SrPb2SiCl2 [C2/m] | r2SCAN meta-GGA (remark: doubtful: the cell and its end members may not have kept one structure) | ΔE_mix vs. Immm Sr3SiCl2 and Immm Pb3SiCl2 -171.3 meV atom⁻¹
Sr2PbSiCl2 [C2/c, monoclinic] | r2SCAN+SOC (remark: doubtful: it includes the strain energy of another functional's geometry) | ΔE_mix vs. Immm Sr3SiCl2 and Immm Pb3SiCl2 -205.1 meV atom⁻¹